Calculated properties

According to LDA, O_i× in In6PAs5 in R3 (cell size N_atoms = 24) has a calculated highest occupied to lowest unoccupied eigenvalue gap of 0.049 eV.

According to HSE06, Al substituting for Zn (next to 4 Au, 4 Ir and 6 Zn) in Ir2AuZn3 in P4/mmm (1 in 12) (remark: doubtful) has a DOS near E_F (about ±0.4 eV) of 0.177 states/eV per atom.

According to HSE06, TaPd2 in Immm has a DOS near E_F (about ±0.4 eV) of 0.465 states/eV per atom.

At the HSE06 level, Ca substituting for Mg (site 2 of 2) in Mg2ScWO6 in R3 (1 in 8) (remark: doubtful: the cells may be in different spin or electronic states, so their differences needn't come from the stated change) shows a DOS near E_F (about ±0.4 eV) of 0.316 states/eV per atom.